LaTiTaO6 (P312)
functional: DFT-HSE06
volume: 13.5 A^3/atom

AgCu2PS4 (Pmn21)
functional: DFT-r2SCAN
volume: 18.5 A^3/atom

Eu2CuAl4Ge2 (I4/mmm)
functional: r2SCAN+U, with Eu²⁺ and U = 5 eV
position of the lowest unoccupied 4f level (r2SCAN+U): 8.5 eV
r2SCAN+U energy of the highest occupied 4f state: -1.8 eV

Si3ON3H (Pm)
functional: DD-r2SCANH
minimum direct energy gap less the fundamental gap with the dielectric-dependent hybrid DD-r²SCANH: 0.04 eV

double perovskite LiLa2TaO6
functional: DFT-PBE
volume: 13.3 A^3/atom

Ba3H5Cl (R3m)
functional: r2SCAN+rVV10
density: 4.04 g cm⁻³
E_hull (compound itself excluded from the hull): 64 meV atom⁻¹
E_coh: 3.21 eV per atom

CsFeCrF7 (P21)
functional: r2SCAN+rVV10
density: 4.27 g cm⁻³
E_hull (compound itself excluded from the hull): 12 meV atom⁻¹
E_coh: 4.53 eV per atom

T-La2CuO4 (I4/mmm), double counting: following, kelvin: 600
functional: PBEsol+DMFT at 600 K, paramagnetic
DMFT local moment m_loc on long timescales: 0.8 μ_B
largest unscreened (instantaneous) local moment along one axis within DMFT: 0.92 μ_B

Y4MgSe3S4 (Cm)
functional: DFT-r2SCAN
volume: 26.2 A^3/atom

FeZn3 (P63/mmc)
functional: DFT-r2SCAN
density: 7.93 g cm⁻³
E_coh: 2.24 eV per atom
total DOS at the Fermi energy: 0.339 per eV per atom

Ba(NH2)I (Pnma)
functional: r2SCAN+rVV10
ΔHf: -1.07 eV per atom

Co2InTe3 (I-4m2)
functional: DFT-r2SCAN
volume: 29.1 A^3/atom

Ca2B2O5 (P-1)
functional: DFT-r2SCAN
density: 2.75 g cm⁻³
E_hull (compound itself excluded from the hull): 2 meV atom⁻¹
E_coh: 6.48 eV per atom
experiment: Ca2B2O5 (P21/c): density 2.85 g/cm³

Fe2CrBr6 (Pnnm)
functional: r2SCAN+U+rVV10
ΔHf: -0.83 eV per atom

YFeSbO6 (P312)
functional: r2SCAN+U
remark: the magnetic order is undecided
net magnetic moment μ: 0.44 μ_B/atom

ZrCo3BeB (P6/mmm), no spin
functional: DFT-r2SCAN
shear modulus: 128 GPa
Young's modulus E: 321 GPa

La5C2I9 (P-1)
functional: DFT-HSE06
computed bandgap: 0.84 eV

Lu2Hf2O7 (Ama2)
functional: DFT-HSE06
volume: 12.6 A^3/atom

Ti7SnH2 (Fm-3m)
functional: DFT-r2SCAN
density: 5.32 g cm⁻³
E_hull (compound itself excluded from the hull): 46 meV atom⁻¹
E_coh: 4.33 eV per atom
total DOS at the Fermi energy: 1.01 per eV per atom

KSiBO4 (P63)
functional: DFT-HSE06
computed bandgap: 7.28 eV

Tl3MnF5 (P63/mcm)
functional: r2SCAN+U
volume: 17.9 A^3/atom

NaSrAs (F-43m)
functional: DFT-r2SCAN
computed bandgap: 1.79 eV

ScZrCoNi (F-43m)
functional: DFT-PBE
density: 6.60 g cm⁻³
E_hull (compound itself excluded from the hull): 39 meV atom⁻¹
E_coh: 5.41 eV per atom
total DOS at the Fermi energy: 0.88 per eV per atom

ReBr4 (Cmmm)
functional: r2SCAN+rVV10
ΔHf: -0.34 eV per atom

Ba4PdH2F6 (I4/mmm)
functional: DFT-HSE06
computed bandgap: 1.84 eV

LaIrGe (P213)
functional: DFT-r2SCAN
computed bandgap: 0.00 eV
experiment: LaIrGe (tI12 (LaPtSi), I41md): band gap 0 eV (a metal, no gap)

Ba2Lu2Be2O7 (R-3m)
functional: DFT-PBE
density: 4.70 g cm⁻³
E_hull (compound itself excluded from the hull): 162 meV atom⁻¹
E_coh: 6.02 eV per atom

NaCl3 (P212121)
functional: DFT-r2SCAN
volume: 27.2 A^3/atom

Lu3ZnN (Pm-3m)
functional: DFT-r2SCAN
density: 10.25 g cm⁻³
E_coh: 4.80 eV per atom
total DOS at the Fermi energy: 0.29 per eV per atom

KLaS2 (R-3m)
functional: DFT-r2SCAN
net magnetic moment μ: 0.00 μ_B/atom

Cs4InCrCl8 (Cmmm)
functional: r2SCAN+U
ΔHf: -1.87 eV per atom

IrAsTe (P213)
functional: DFT-HSE06
computed Eg (direct): 2.00 eV